Computed values

Formula & Space group & Case & Method & Energy of formation [eV/atom] \\
\hline
rhombohedral Pb$_{3}$NdAlTi$_{3}$O$_{12}$ & R3c & - & r²SCAN & -2.76 \\
hexagonal Ac$_{2}$TeS$_{2}$ & P6$_{3}$/mmc & - & r²SCAN+rVV10 & -2.36 \\
trigonal SrTh$_{2}$SiBiSb & P3m1 & - & r²SCAN+rVV10 & -0.94 \\
BaSc4Ru2Sb & Cmcm & no spin & r²SCAN+rVV10 & -0.75 \\